GaIn5Sr2Zn2 (Amm2) by r²SCAN -> volume 24.9 Å³/atom
InAl3P2As2 (P3m1), neutral As vacancy (next to 3 Al and 1 In), 72-atom cell by PBEsol0 -> largest spin moment on one atom 0.169 μB
Mg5ZnGa2 (P63/mmc), In substituting for Zn, 1 in 6 by PBEsol (remark: doubtful) -> density of states within about 0.4 eV of the Fermi level 0.284 states/eV per atom
Nb2VB6 (R-3m) by LDA -> density of states within about 0.4 eV of the Fermi level 0.422 states/eV per atom
Ca2Ga7Zn (P-4m2), neutral carbon at an interstitial site, 30-atom cell by LDA -> density of states within about 0.4 eV of the Fermi level 0.266 states/eV per atom
CdMgS2(010) (Pna21), 12.2 Å film by HSE06 -> ionization energy 7.01 eV
AuPd2Sn (P4/mmm), substitutional cadmium on the tin site, 1 in 8 by SevenNet-0 (machine-learned potential) (remark: doubtful: it relaxed to a cell whose proportions differ from the given one's by over 8%) -> substitution energy 0.16 eV
Hf2O2TiZr (C2/m) by r²SCAN -> density 9.913 g/cm³, mean distance to the nearest neighbour 2.269 Å, lattice constant a 10.21 Å, lattice constant b 6.326 Å, lattice constant c 7.482 Å, β of the conventional cell 132.9 °
CdIrAlSn (Cmc21) by SOGGA -> formation energy -0.30 eV/atom
lead diselenide (PbSe2) (I4/mcm) by PBEsol -> volume 26.2 Å³/atom
Ga7HgP4As4 (P1), far pair by MS1 (remark: doubtful: it includes the strain energy of another functional's geometry) -> interaction energy of the pair (negative for attraction) -1.274 eV
Ge13Sn3 (Cm), neutral tin vacancy (site 2 of 3), 32-atom cell by HSE06 -> calculated gap between filled and empty levels 0.000 eV